First-principles data

Compound	Symmetry	Method	Remark	Bulk over shear modulus	Longitudinal sound speed [km/s]	Transverse sound speed [km/s]	Mean sound speed [km/s]	Debye temperature [K]	Minimum lattice thermal conductivity [W/(m K)]
tetragonal Y5NiRh4 intermetallic	P4/mmm, No. 123	r²SCAN	metallic, and in good metals electrons carry most of the heat	3.10	4.53	2.15	2.42	266	0.67